First-principles data

compound, space group, system, theory, result
FeCo2, P-3m1, "(0001) surface, 18.5 Å film", optB88-vdW, computed bandgap energy 0.00 eV
potassium hexachloropalladate (K2PdCl6), Fm-3m, "(111)-oriented surface, 11.5 Å thick film", DFT-PBE, surface energy 0.06 J/m²
HfSnSe2Te2, Pm, "nanosheet, 2L", PBE+D3(BJ), mean NN distance 2.745 Å; thickness d from the bottommost to the topmost atom 9.937 Å; mean interlayer distance 6.513 Å
indium(III) arsenide (InAs), -, "(110) thin film, with a thickness of about 13 Å", LDA (VWN), computed minimum direct band gap 0.370 eV